Calculated properties

formula  space group  system  theory  remark  result
cubic TbYPt₆(110) surface  Fm3̄m  -  r2SCAN+rVV10  -  E_vac − E_F 4.33 eV
La11ScZn12Si12  R32  -  DFT-r2SCAN  -  cell volume per atom 22.2 Å³/atom
Mo8Si15As  P4mm  -  DFT (LDA)  -  calculated density 6.63 g cm⁻³; decomposition energy ΔE_d (compound minus competing phases) 26 meV atom⁻¹; density of states at the Fermi level 0.18 per eV per atom
rhombohedral MoB₄ (molybdenum tetraboride)  R3̄m  point defect Hᵢ  DFT-r2SCAN  in a cell of 15 atoms  binding energy of a single interstitial H atom -1.18 eV; effective volume of one added hydrogen atom 2.1 Å3